Computed values

| compound | space group | functional | remark | net magnetization [μB/atom] |
|---|---|---|---|---|
| TaOs3Tl4O12 | C2 | r2SCAN+rVV10 | - | 0.00 |
| FeTiB2O6 | P-31c | r2SCAN+U | - | 0.00 |
| Al2ZrS5 | R3m | r2SCAN+rVV10 | - | 0.00 |
| Zn3Cu8Ti4Sc | Pm-3m | PBEsol | - | 0.00 |
| Rh2Y3Sb3 | Cmcm | r2SCAN | - | 0.00 |
| AuTi3Sb5 | P4/mmm | r2SCAN+rVV10 | - | 0.17 |
| MoGa3Zn2O8 | P4_322 | HSE06 | - | 0.00 |
| CdSe (cadmium(II) selenide) | I432 | r2SCAN+rVV10 | - | 0.00 |
| Ho3Fe11B4 | P6/mmm | r2SCAN | 4f moments left out; the magnetic order is undecided | 0.69 |
| SrMnO2(SO4) | P-1 | r2SCAN+U | - | 0.00 |
| CrMo3C3 | Amm2 | r2SCAN | - | 0.01 |
| Mo2Hf2N | P4/mmm | r2SCAN | the magnetic order is undecided | 0.03 |